When the band of the C-C stretch of CH3 bonded to C (the 2nd highest in wavenumber of 3 such; 2 modes per cell) at the reacting site after the step Cu(acac)2 → Cu(acac)* + acac* on bare Ru(0001) (1.0 nm² cell) is calculated with r²SCAN+rVV10 (remark: not checked against measurements; the product may have lower forms), the IR band intensity per simulation cell (electric field along the surface normal) is 0.8 km/mol.
When N on O's site next to a vacancy of O in monoclinic HfO2 [P21/c] (on the O site with 4 Hf neighbours at a mean 2.20 Å and the O site with 3 Hf neighbours at a mean 2.08 Å, net spin 0 μB at charge +1 and 1 μB at charge 0) is calculated with HISS (remark: the host also self-traps holes; such values missed their lab check), the 0 K emission peak width (FWHM) for capture of a VBM hole by the 0 charge state is 0.52 eV.